compound	space group	system	expt.	functional	remark	result
HfSnSi2O7	C2	-	-	hybrid DFT (HSE06)	-	electronic permittivity 3.66; refractive index 1.91; birefringence 0.100; reflectance below the gap 0.098; electronic polarisability 15.6 Å³ per formula unit
CaO2	Pna21	-	CaO2 (tetragonal, I4/mmm): refractive index = 1.895 (at 589 nm)	hybrid DFT (HSE06)	-	electronic permittivity 3.00; refractive index 1.73; birefringence 0.065; reflectance below the gap 0.072; electronic polarisability 3.55 Å³ per formula unit
Zn2V3O8	R-3m	-	-	r2SCAN+U	has imaginary modes; without LO-TO splitting	highest zone-center phonon 719 cm⁻¹
Na2AgSb	Cmcm	mobile electrons	-	r2SCAN+SOC	The undoped crystal's own electrons and holes change the coefficient by 10 μV/K or more up to 10¹⁸ per cm³ at 900 K, and the second set's often at heavier doping and lower temperature too. Those values hang on the gap, and on giving electrons and holes the same relaxation time. r2SCAN usually makes a gap too narrow. HSE06 gives these bands a gap of 0.99 eV	Seebeck coefficient at 300 K (doping 1e+18 per cm³) -427 μV/K; Seebeck coefficient at 300 K (doping 1e+19 per cm³) -242 μV/K; Seebeck coefficient at 300 K (doping 1e+20 per cm³) -107 μV/K; Seebeck coefficient at 300 K (doping 1e+21 per cm³) -30 μV/K
CaCuO2	Cmmm	at 600 K	-	DFT (r2SCAN)	-	lattice thermal conductivity within one 100 nm grain (a) 3.1 W/(m K); lattice thermal conductivity within one 100 nm grain (b) 3.4 W/(m K); lattice thermal conductivity within one 100 nm grain (c) 3.1 W/(m K)
Zn3InGaO6	R3m	hole carriers	-	HSE06+SOC	-	Seebeck coefficient at 600 K (doping 1e+18 per cm³) 699 μV/K; Seebeck coefficient at 600 K (doping 1e+19 per cm³) 501 μV/K; Seebeck coefficient at 600 K (doping 1e+20 per cm³) 303 μV/K; Seebeck coefficient at 600 K (doping 1e+21 per cm³) 112 μV/K
Sr5Se4S	I4/mmm	-	-	r2SCAN and r2SCAN+rVV10	-	static dielectric constant 10.3
rhombohedral Ca3SiO5	R3m	-	refractive index = 1.718 (hatrurite, at 589 nm, along c), size of the birefringence = 0.006 (hatrurite, at 589 nm, approximate value, natural mineral)	DFT (r2SCAN)	has imaginary modes	electronic permittivity 3.03; refractive index 1.74; birefringence 0.004; reflectance below the gap 0.073; electronic polarisability 12.0 Å³ per formula unit; highest polar longitudinal frequency 1025 cm-1
Na2Bi8Se13	C2/m	-	-	r2SCAN+rVV10	-	nearest neighbours (Bi–Se) 2.71 Å; nearest neighbours (Na–Se) 3.03 Å
Ir2S3	Pbcn	hole carriers	-	HSE06+SOC	-	Seebeck coefficient at 300 K (doping 1e+18 per cm³) 466 μV/K; Seebeck coefficient at 300 K (doping 1e+19 per cm³) 272 μV/K; Seebeck coefficient at 300 K (doping 1e+20 per cm³) 111 μV/K; Seebeck coefficient at 300 K (doping 1e+21 per cm³) 56 μV/K
BaAg2SnSe3S	P1	electrons	-	HSE06+SOC	-	highest power factor over relaxation time (300 K) 4.5 ×10¹⁰ W/(m K² s); highest power factor over relaxation time (600 K) 13 ×10¹⁰ W/(m K² s); highest power factor over relaxation time (900 K) 16 ×10¹⁰ W/(m K² s)
TiNb2O7	Cm	mobile electrons	-	HSE06+SOC	-	highest power factor over relaxation time (300 K) 5.1 ×10¹⁰ W/(m K² s); highest power factor over relaxation time (600 K) 10 ×10¹⁰ W/(m K² s); highest power factor over relaxation time (900 K) 14 ×10¹⁰ W/(m K² s)
Bi6TiO8(PO4)2	C2	-	-	DFT (r2SCAN)	-	strongest infrared line 1104 cm-1; strongest infrared line's intensity 2812 km/mol; total infrared intensity 29279 km/mol; highest polar longitudinal frequency 1152 cm-1
AgScV2O7	C2	holes	-	HSE06+SOC	-	Seebeck coefficient at 900 K (doping 1e+18 per cm³) 756 μV/K; Seebeck coefficient at 900 K (doping 1e+19 per cm³) 558 μV/K; Seebeck coefficient at 900 K (doping 1e+20 per cm³) 359 μV/K; Seebeck coefficient at 900 K (doping 1e+21 per cm³) 163 μV/K
Ba2OsH6	Fm-3m	-	-	DFT (r2SCAN)	-	vibrational free energy (50 K) 135 meV/atom; vibrational free energy (100 K) 132 meV/atom; vibrational free energy (200 K) 122 meV/atom; vibrational free energy (298 K) 106 meV/atom; vibrational free energy (600 K) 34 meV/atom; vibrational free energy (1000 K) -106 meV/atom
B13C2	R-3m	-	-	DFT (r2SCAN)	-	mean linear thermal expansion (1000 K) 6.0 ppm/K; mean linear thermal expansion (1300 K) 6.2 ppm/K